DFT results

According to PET-MAD-S 1.6 (machine-learned potential), Mo$_2$WSi$_6$ (C222) has a V/N of 13.3 Å3/atom.